Computed values

Boltzmann equation in r2SCAN, with Mg's mass set to 65.4 gives Mg3MoN4 (Pmn21) (temperature: 300, mass of: Mg, mass: 65.4) an off-diagonal share of the phonon thermal conductivity at room temperature from r2SCAN Boltzmann transport with one atomic species assigned a different mass of 0.95 %, a four-phonon scattering fraction for heat-carrying modes at room temperature from the Boltzmann transport equation with r2SCAN and an altered atomic mass for one element of 3.2 %, a phonon MFP at 50% κL accumulation at room temperature from the r2SCAN BTE with the atomic mass of one element modified of 166.5 nm, a BTE-calculated LTC along the a axis at room temperature using r2SCAN with one element assigned a different mass of 32.67 W m⁻¹ K⁻¹, a κl,b (300 K, BTE, r2SCAN, mass substitution on one element) of 28.48 W m⁻¹ K⁻¹ and a r²SCAN Boltzmann transport lattice thermal conductivity κ_lat along c at room temperature with an artificial mass for one element of 33.77 W m⁻¹ K⁻¹. strained cells' stresses (r2SCAN) predicts that MgCd2O3 (P-3m1) (temperature: 300, bands: hse06, carriers: holes, doping: 19) has a P-wave modulus (AMSET input) of 240 GPa.